Simulation summary

Within harmonic transition-state theory on RPBE//rev-vdW-DF2, the reaction SiCl3CH3* → SiCl2CH3* + Cl* on Ir(111) is found to have a log₁₀(k_−1/s⁻¹), reverse step, per site with θ = 1 for each reacting adsorbate, T = 300 °C of -1.5 and a reactive sticking coefficient at 300 °C (log10) of -15.7.

Within PBE0-D3(BJ)//ωB97X-D3(BJ), the gas-phase dissociative electron attachment e⁻ + GeMeCl → GeMe⁻ + Cl (remark: not checked against measurements) is found to have a thermodynamic energy threshold E_thr at 0 K of 3.31 eV.

Within binary-encounter-Bethe (BEB) theory on Hartree-Fock orbitals with an ωB97M-V threshold, gaseous Mo(C4H6)(CO) (name: (butadiene)(carbonyl)molybdenum) (remark: not checked against measurements; Hartree-Fock's electronic state may differ from DFT's) is found to have a total electron-impact ionization cross section Q_ion(8 eV) of 0.603 Å², a total electron-impact ionization cross section Q_ion(10 eV) of 1.86 Å², a total electron-impact ionization cross section Q_ion(12 eV) of 3.24 Å², a total electron-impact ionization cross section Q_ion(15 eV) of 5.34 Å², a total electron-impact ionization cross section Q_ion(20 eV) of 9.12 Å² and a total electron-impact ionization cross section Q_ion(30 eV) of 14.5 Å².

gaseous GaH2(OH2) (name: aquadihydridogallium) was studied in CCSD(T)//ωB97X-D3(BJ) (remark: not checked against measurements), where its ionization energy without geometry relaxation equals 7.05 eV, its adiabatic ionisation energy equals 5.77 eV, its vertical first electron affinity equals 0.20 eV, its EA (adiabatic, anion made up of loosely associated fragments) equals 1.32 eV and its VDE of the anionic complex of weakly interacting fragments equals 2.14 eV.